Simulation summary

We ran r²SCAN on the copper scandium indium oxide Cu2ScInO4 (P-3m1) and found that its max. phonon frequency is 737 1/cm, its ⟨ωph⟩ is 323 1/cm, its Debye temp. (from avg. phonon frequency) is 619 K, its largest gap in the phonon spectrum is 75 1/cm, its E_ZPE is 60.0 meV/atom and its specific heat at constant volume at 298 K is 0.451 J/g·K.